Computed values

Calculations on Y2RhIr3P4 (P-4m2) with r²SCAN yield a shear modulus G of 66.4 GPa, a Young's modulus E of 179 GPa, a lateral contraction ratio ν of 0.35, a density of 10.1 g/cm^3, an inverse volume compressibility of 194 GPa and a Ranganathan–Ostoja-Starzewski anisotropy index of 0.26. With r2SCAN+rVV10, we obtain for C₁₁H₁₀N₄O (Aea2) an effective hole mass parallel to b of 2.3 m_0, a hole effective mass along a of 2.3 m_0 and a hole effective mass along c of 37 m_0.